Relaxed structures from a DFT study of PtF6 adsorbed on Si-terminated PtSi(011) (axes b < a < c) precovered with 5.7 Cl per nm²

They can include metastable forms and reference structures, such as a clean host or a free molecule. Learned potentials proposed many of the starting structures, and made any amorphous part.

A slab (Cl9F6Pt49Si48), relaxed in rev-vdW-DF2 with the first 48 atoms held:
112
Lattice="13.2958 0 0 -5.9615 11.8844 0 0 0 25" pbc="T T F"
Si 6.135 1.099 6
Si 12.101 1.52 6
Si 1.321 4.07 6
Si 7.286 4.491 6
Si -3.494 7.041 6
Si 2.472 7.462 6
Si 4.988 10.012 6
Si -2.342 10.433 6
Pt 3.877 0.831 6.859
Pt 8.06 2.352 6.859
Pt -0.938 3.802 6.859
Pt 3.245 5.323 6.859
Pt 7.544 6.773 6.859
Pt -1.569 8.294 6.859
Pt 2.729 9.744 6.859
Pt 6.912 11.265 6.859
Pt 10.164 0.376 7.21
Pt 1.167 1.826 7.21
Pt 5.35 3.347 7.21
Pt 9.648 4.797 7.21
Pt 0.535 6.318 7.21
Pt 4.834 7.768 7.21
Pt -4.279 9.289 7.21
Pt 0.019 10.739 7.21
Si 7.906 0.108 8.069
Si 10.422 2.658 8.069
Si 3.091 3.079 8.069
Si 5.607 5.629 8.069
Si -1.723 6.051 8.069
Si 0.793 8.601 8.069
Si 6.758 9.022 8.069
Si -4.021 11.572 8.069
Si 4.608 0.151 9.099
Si 7.124 2.701 9.099
Si -0.206 3.122 9.099
Si 2.31 5.672 9.099
Si 8.275 6.093 9.099
Si -2.505 8.643 9.099
Si 3.461 9.065 9.099
Si 5.977 11.615 9.099
Pt 0.567 0.984 9.958
Pt 4.866 2.433 9.958
Pt 9.049 3.955 9.958
Pt 0.051 5.405 9.958
Pt 4.234 6.926 9.958
Pt 8.533 8.376 9.958
Pt -0.58 9.897 9.958
Pt 3.719 11.347 9.958
Pt 11.177 1.945 10.236
Pt -2.677 6.414 10.248
Pt -3.265 10.866 10.249
Pt 6.944 0.473 10.251
Pt 2.131 3.459 10.265
Pt 6.341 4.938 10.254
Pt 5.798 9.386 10.282
Pt 1.526 7.884 10.361
Si 2.855 1.304 11.062
Si 8.937 1.653 11.075
Si -1.918 4.267 11.124
Si 4.09 4.648 11.115
Si 6.532 7.234 11.091
Si -0.719 7.578 11.101
Si 1.714 10.215 11.081
Si 7.788 10.567 11.086
Si 7.984 4.19 12.241
Si 3.21 7.179 12.241
Si -0.446 1.243 12.285
Si 5.532 1.593 12.262
Si 0.675 4.657 12.339
Si 9.218 7.587 12.279
Si -1.594 10.136 12.281
Si 4.387 10.552 12.275
Pt 5.653 3.88 12.907
Pt 9.97 5.317 12.862
Pt 10.494 0.963 13.042
Pt 1.589 2.434 13.019
Pt -3.953 9.907 13.024
Pt 0.436 11.326 13.001
Pt 3.57 0.411 13.131
Pt 5.205 8.352 13.059
Pt 7.845 1.918 13.164
Pt -1.19 3.361 13.15
Pt 7.238 6.404 13.174
Pt -1.746 7.897 13.161
Pt 2.452 9.354 13.176
Pt 6.679 10.852 13.174
Pt 3.084 4.948 13.281
Pt 0.929 6.876 13.271
Si 9.833 3.183 14.038
Si 1.302 0.205 14.084
Si 3.823 2.724 14.094
Si 7.468 8.701 14.09
Si 0.175 9.143 14.102
Si 2.66 11.652 14.113
Si 4.735 6.363 14.37
Si 0.029 6.056 15.251
F 3.865 7.212 15.601
Cl 6.222 5.532 15.652
Cl -1.954 6.706 15.66
Cl -0.073 4.081 15.849
Cl 4.358 2.182 16.001
Cl 0.934 0.427 16.098
Cl 9.439 3.387 16.054
Cl 7.865 8.539 16.104
Cl -0.224 9.623 16.067
Cl 3.024 11.36 16.11
F 2.91 4.771 16.311
F 0.821 6.75 16.553
Pt 2.823 6.469 17.308
F 4.535 6.199 18.049
F 2.709 8.219 18.111
F 1.903 5.729 18.782

A slab (Cl9F6Pt49Si48, net moment 0.7 μB), relaxed in rev-vdW-DF2 with the first 48 atoms held:
112
Lattice="13.2958 0 0 -5.9615 11.8844 0 0 0 25" pbc="T T F"
Si 6.135 1.099 6
Si 12.101 1.52 6
Si 1.321 4.07 6
Si 7.286 4.491 6
Si -3.494 7.041 6
Si 2.472 7.462 6
Si 4.988 10.012 6
Si -2.342 10.433 6
Pt 3.877 0.831 6.859
Pt 8.06 2.352 6.859
Pt -0.938 3.802 6.859
Pt 3.245 5.323 6.859
Pt 7.544 6.773 6.859
Pt -1.569 8.294 6.859
Pt 2.729 9.744 6.859
Pt 6.912 11.265 6.859
Pt 10.164 0.376 7.21
Pt 1.167 1.826 7.21
Pt 5.35 3.347 7.21
Pt 9.648 4.797 7.21
Pt 0.535 6.318 7.21
Pt 4.834 7.768 7.21
Pt -4.279 9.289 7.21
Pt 0.019 10.739 7.21
Si 7.906 0.108 8.069
Si 10.422 2.658 8.069
Si 3.091 3.079 8.069
Si 5.607 5.629 8.069
Si -1.723 6.051 8.069
Si 0.793 8.601 8.069
Si 6.758 9.022 8.069
Si -4.021 11.572 8.069
Si 4.608 0.151 9.099
Si 7.124 2.701 9.099
Si -0.206 3.122 9.099
Si 2.31 5.672 9.099
Si 8.275 6.093 9.099
Si -2.505 8.643 9.099
Si 3.461 9.065 9.099
Si 5.977 11.615 9.099
Pt 0.567 0.984 9.958
Pt 4.866 2.433 9.958
Pt 9.049 3.955 9.958
Pt 0.051 5.405 9.958
Pt 4.234 6.926 9.958
Pt 8.533 8.376 9.958
Pt -0.58 9.897 9.958
Pt 3.719 11.347 9.958
Pt 6.944 0.458 10.239
Pt 11.171 1.944 10.242
Pt 2.125 3.45 10.229
Pt -2.674 6.418 10.246
Pt 6.354 4.932 10.288
Pt 5.795 9.382 10.267
Pt -3.257 10.897 10.282
Pt 1.531 7.889 10.366
Si 2.876 1.317 11.116
Si 8.926 1.654 11.069
Si -1.931 4.268 11.128
Si 4.102 4.611 11.051
Si 6.511 7.244 11.13
Si -0.72 7.589 11.108
Si 1.722 10.208 11.095
Si 7.782 10.575 11.084
Si 5.518 1.601 12.198
Si 7.952 4.223 12.249
Si -0.527 1.224 12.284
Si 0.639 4.674 12.304
Si 3.206 7.206 12.276
Si 9.224 7.626 12.276
Si -1.614 10.158 12.291
Si 4.387 10.538 12.299
Pt 1.484 2.362 12.841
Pt 9.95 5.337 12.856
Pt 10.441 0.979 13.039
Pt 5.596 3.885 13.026
Pt -3.939 9.956 13.042
Pt 0.402 11.332 12.981
Pt 7.803 1.959 13.135
Pt 3.013 4.94 13.07
Pt 5.229 8.303 13.066
Pt -1.214 3.386 13.165
Pt 7.269 6.42 13.214
Pt 0.909 6.904 13.247
Pt -1.758 7.911 13.163
Pt 2.439 9.378 13.204
Pt 6.666 10.833 13.161
Pt 3.606 0.494 13.26
Si 9.811 3.206 14.034
Si 1.309 0.248 14.082
Si 7.503 8.735 14.124
Si 0.165 9.147 14.115
Si 2.617 11.681 14.124
Si 4.903 6.112 14.243
Si 4.316 2.457 14.509
Si 0.095 6.097 15.288
F 3.187 3.205 15.408
F 3.791 6.607 15.459
Cl -1.955 6.661 15.593
F 4.693 9.281 15.584
Cl 0.005 4.052 15.72
Cl 6.359 5.572 15.77
Cl 5.569 1.754 16.005
Cl 9.434 3.413 16.047
Cl 0.829 0.502 16.067
Cl 7.977 8.584 16.116
Cl -0.243 9.599 16.08
Cl 2.792 11.63 16.154
F 0.849 6.668 16.568
Pt 4.052 8.088 16.979
F 3.432 6.84 18.26
F 4.243 9.455 18.271

A slab (Cl9F6Pt49Si48), relaxed in rev-vdW-DF2 with the first 48 atoms held:
112
Lattice="13.2958 0 0 -5.9615 11.8844 0 0 0 25" pbc="T T F"
Si 6.135 1.099 6
Si 12.101 1.52 6
Si 1.321 4.07 6
Si 7.286 4.491 6
Si -3.494 7.041 6
Si 2.472 7.462 6
Si 4.988 10.012 6
Si -2.342 10.433 6
Pt 3.877 0.831 6.859
Pt 8.06 2.352 6.859
Pt -0.938 3.802 6.859
Pt 3.245 5.323 6.859
Pt 7.544 6.773 6.859
Pt -1.569 8.294 6.859
Pt 2.729 9.744 6.859
Pt 6.912 11.265 6.859
Pt 10.164 0.376 7.21
Pt 1.167 1.826 7.21
Pt 5.35 3.347 7.21
Pt 9.648 4.797 7.21
Pt 0.535 6.318 7.21
Pt 4.834 7.768 7.21
Pt -4.279 9.289 7.21
Pt 0.019 10.739 7.21
Si 7.906 0.108 8.069
Si 10.422 2.658 8.069
Si 3.091 3.079 8.069
Si 5.607 5.629 8.069
Si -1.723 6.051 8.069
Si 0.793 8.601 8.069
Si 6.758 9.022 8.069
Si -4.021 11.572 8.069
Si 4.608 0.151 9.099
Si 7.124 2.701 9.099
Si -0.206 3.122 9.099
Si 2.31 5.672 9.099
Si 8.275 6.093 9.099
Si -2.505 8.643 9.099
Si 3.461 9.065 9.099
Si 5.977 11.615 9.099
Pt 0.567 0.984 9.958
Pt 4.866 2.433 9.958
Pt 9.049 3.955 9.958
Pt 0.051 5.405 9.958
Pt 4.234 6.926 9.958
Pt 8.533 8.376 9.958
Pt -0.58 9.897 9.958
Pt 3.719 11.347 9.958
Pt 6.36 4.915 10.246
Pt 1.535 7.945 10.234
Pt 6.96 0.457 10.316
Pt 11.163 1.946 10.268
Pt 2.113 3.459 10.259
Pt -2.665 6.412 10.308
Pt 5.792 9.368 10.263
Pt -3.278 10.872 10.268
Si 2.854 1.315 11.059
Si 8.93 1.639 11.112
Si -1.878 4.258 11.095
Si 4.104 4.626 11.07
Si 6.546 7.223 11.094
Si 7.779 10.558 11.069
Si -0.7 7.605 11.199
Si 1.708 10.192 11.191
Si -1.679 10.076 12.194
Si 4.389 10.528 12.215
Si -0.44 1.215 12.263
Si 5.546 1.584 12.252
Si 7.986 4.207 12.259
Si 3.221 7.19 12.258
Si 9.21 7.564 12.28
Si 0.671 4.668 12.415
Pt 0.948 6.953 12.846
Pt 1.564 2.393 13.04
Pt 5.646 3.922 12.995
Pt 10.05 5.337 12.998
Pt -3.979 9.871 13.038
Pt 0.271 11.152 12.998
Pt 3.568 0.415 13.13
Pt 10.515 0.92 13.078
Pt -1.164 3.327 13.129
Pt 5.199 8.341 13.053
Pt 7.865 1.988 13.178
Pt 3.008 4.862 13.16
Pt 7.223 6.384 13.191
Pt 6.68 10.826 13.152
Pt 2.528 9.498 13.325
Pt -1.767 7.912 13.379
Si 9.878 3.122 13.995
Si 1.298 0.179 14.098
Si 3.803 2.706 14.081
Si 4.905 6.107 14.099
Si 7.444 8.69 14.114
Si -0.321 9.409 14.548
Si 3.269 11.453 14.562
Si -2.099 6.197 14.931
F 7.49 5.125 15.387
Cl 7.662 0.678 15.549
Cl 1.408 8.529 15.548
F 9.73 3.237 15.678
Cl -0.647 5.203 15.993
Cl 0.926 0.368 16.111
Cl 4.205 2.435 16.077
Cl 4.517 6.315 16.104
Cl 7.686 8.537 16.135
F 10.047 6.361 16.166
Cl -1.281 10.237 16.194
Cl 4.366 10.813 16.198
Pt 8.765 4.756 16.876
F 7.616 3.361 17.44
F 7.929 6.071 17.948
F 10.063 4.367 18.24

A slab (Cl9F6Pt49Si48), relaxed in rev-vdW-DF2 with the first 48 atoms held:
112
Lattice="13.2958 0 0 -5.9615 11.8844 0 0 0 25" pbc="T T F"
Si 6.135 1.099 6
Si 12.101 1.52 6
Si 1.321 4.07 6
Si 7.286 4.491 6
Si -3.494 7.041 6
Si 2.472 7.462 6
Si 4.988 10.012 6
Si -2.342 10.433 6
Pt 3.877 0.831 6.859
Pt 8.06 2.352 6.859
Pt -0.938 3.802 6.859
Pt 3.245 5.323 6.859
Pt 7.544 6.773 6.859
Pt -1.569 8.294 6.859
Pt 2.729 9.744 6.859
Pt 6.912 11.265 6.859
Pt 10.164 0.376 7.21
Pt 1.167 1.826 7.21
Pt 5.35 3.347 7.21
Pt 9.648 4.797 7.21
Pt 0.535 6.318 7.21
Pt 4.834 7.768 7.21
Pt -4.279 9.289 7.21
Pt 0.019 10.739 7.21
Si 7.906 0.108 8.069
Si 10.422 2.658 8.069
Si 3.091 3.079 8.069
Si 5.607 5.629 8.069
Si -1.723 6.051 8.069
Si 0.793 8.601 8.069
Si 6.758 9.022 8.069
Si -4.021 11.572 8.069
Si 4.608 0.151 9.099
Si 7.124 2.701 9.099
Si -0.206 3.122 9.099
Si 2.31 5.672 9.099
Si 8.275 6.093 9.099
Si -2.505 8.643 9.099
Si 3.461 9.065 9.099
Si 5.977 11.615 9.099
Pt 0.567 0.984 9.958
Pt 4.866 2.433 9.958
Pt 9.049 3.955 9.958
Pt 0.051 5.405 9.958
Pt 4.234 6.926 9.958
Pt 8.533 8.376 9.958
Pt -0.58 9.897 9.958
Pt 3.719 11.347 9.958
Pt 2.13 3.434 10.245
Pt 6.352 4.915 10.245
Pt 1.54 7.933 10.23
Pt 5.79 9.367 10.245
Pt 6.944 0.472 10.26
Pt 11.155 1.948 10.27
Pt -2.673 6.411 10.307
Pt -3.272 10.866 10.255
Si 2.873 1.286 11.14
Si 8.916 1.636 11.104
Si -1.892 4.263 11.086
Si 4.09 4.627 11.063
Si 6.541 7.223 11.086
Si 1.706 10.217 11.133
Si 7.772 10.567 11.051
Si -0.685 7.574 11.167
Si -0.476 1.249 12.242
Si 4.366 10.548 12.214
Si 5.51 1.619 12.276
Si 7.949 4.187 12.266
Si 3.212 7.206 12.274
Si 9.193 7.569 12.267
Si -1.662 10.087 12.261
Si 0.607 4.715 12.435
Pt 0.309 11.222 12.912
Pt 1.524 2.45 13.02
Pt 5.609 3.957 12.989
Pt 10 5.321 12.988
Pt 0.942 7.022 12.954
Pt 5.199 8.365 13.019
Pt -4.007 9.897 12.984
Pt 10.485 0.919 13.101
Pt -1.22 3.344 13.132
Pt 2.961 4.904 13.134
Pt 6.656 10.853 13.128
Pt 7.832 1.946 13.169
Pt 7.214 6.393 13.187
Pt 3.564 0.461 13.303
Pt -1.808 7.869 13.284
Pt 2.472 9.433 13.264
Si 9.826 3.113 14.001
Si 1.209 0.254 14.071
Si 3.746 2.79 14.131
Si 4.885 6.139 14.086
Si 7.424 8.714 14.082
Si 0.187 9.02 14.167
Si 3.138 11.422 14.506
Si -2.16 6.209 14.919
F 7.417 5.157 15.377
Cl 7.585 0.683 15.541
Cl -2.002 11.363 15.509
F 9.658 3.247 15.679
Cl 0.688 0.455 16.044
Cl -0.728 5.205 15.994
Cl 4.049 2.824 16.15
Cl 4.497 6.418 16.075
F 9.974 6.385 16.137
Cl 7.679 8.583 16.1
Cl 4.199 10.688 16.128
Cl 0.305 9.024 16.228
Pt 8.694 4.78 16.865
F 7.546 3.388 17.437
F 7.862 6.106 17.925
F 9.992 4.386 18.226

A slab (Cl9Pt48Si48), relaxed in rev-vdW-DF2 with the first 48 atoms held:
105
Lattice="13.2958 0 0 -5.9615 11.8844 0 0 0 25" pbc="T T F"
Si 6.135 1.099 6
Si 12.101 1.52 6
Si 1.321 4.07 6
Si 7.286 4.491 6
Si -3.494 7.041 6
Si 2.472 7.462 6
Si 4.988 10.012 6
Si -2.342 10.433 6
Pt 3.877 0.831 6.859
Pt 8.06 2.352 6.859
Pt -0.938 3.802 6.859
Pt 3.245 5.323 6.859
Pt 7.544 6.773 6.859
Pt -1.569 8.294 6.859
Pt 2.729 9.744 6.859
Pt 6.912 11.265 6.859
Pt 10.164 0.376 7.21
Pt 1.167 1.826 7.21
Pt 5.35 3.347 7.21
Pt 9.648 4.797 7.21
Pt 0.535 6.318 7.21
Pt 4.834 7.768 7.21
Pt -4.279 9.289 7.21
Pt 0.019 10.739 7.21
Si 7.906 0.108 8.069
Si 10.422 2.658 8.069
Si 3.091 3.079 8.069
Si 5.607 5.629 8.069
Si -1.723 6.051 8.069
Si 0.793 8.601 8.069
Si 6.758 9.022 8.069
Si -4.021 11.572 8.069
Si 4.608 0.151 9.099
Si 7.124 2.701 9.099
Si -0.206 3.122 9.099
Si 2.31 5.672 9.099
Si 8.275 6.093 9.099
Si -2.505 8.643 9.099
Si 3.461 9.065 9.099
Si 5.977 11.615 9.099
Pt 0.567 0.984 9.958
Pt 4.866 2.433 9.958
Pt 9.049 3.955 9.958
Pt 0.051 5.405 9.958
Pt 4.234 6.926 9.958
Pt 8.533 8.376 9.958
Pt -0.58 9.897 9.958
Pt 3.719 11.347 9.958
Pt 11.17 1.945 10.239
Pt 2.119 3.451 10.243
Pt 6.941 0.472 10.254
Pt 6.359 4.925 10.269
Pt -2.661 6.415 10.273
Pt 1.535 7.9 10.306
Pt 5.787 9.385 10.264
Pt -3.265 10.868 10.264
Si 2.848 1.304 11.065
Si 8.928 1.653 11.077
Si -1.93 4.26 11.141
Si 4.109 4.623 11.055
Si 6.52 7.243 11.077
Si 1.706 10.212 11.079
Si 7.781 10.562 11.082
Si -0.68 7.545 11.169
Si -0.482 1.221 12.285
Si 5.51 1.633 12.283
Si 7.977 4.191 12.264
Si 3.186 7.167 12.291
Si 9.201 7.567 12.263
Si -1.616 10.117 12.272
Si 4.372 10.535 12.274
Si 0.618 4.692 12.366
Pt 9.959 5.303 12.903
Pt 10.468 0.953 13.038
Pt 1.541 2.399 12.988
Pt -3.966 9.879 13.047
Pt 0.388 11.325 13.021
Pt 5.659 3.938 13.058
Pt 2.99 4.868 13.121
Pt 5.189 8.338 13.057
Pt 3.56 0.413 13.15
Pt 7.819 1.922 13.162
Pt -1.212 3.353 13.179
Pt 7.215 6.375 13.167
Pt -1.76 7.903 13.217
Pt 2.429 9.362 13.177
Pt 6.665 10.815 13.167
Pt 0.899 6.918 13.28
Si 1.279 0.182 14.076
Si 3.763 2.72 14.081
Si 9.815 3.165 14.058
Si 4.928 6.1 14.092
Si 7.453 8.662 14.096
Si 0.163 9.149 14.131
Si 2.635 11.65 14.103
Si 0.132 6.172 15.461
Cl -2.095 6.702 15.483
Cl -0.187 4.045 15.75
Cl 0.894 0.386 16.095
Cl 4.061 2.468 16.108
Cl 9.424 3.342 16.078
Cl 4.513 6.29 16.107
Cl 7.807 8.39 16.113
Cl -0.184 9.539 16.137
Cl 2.995 11.413 16.121
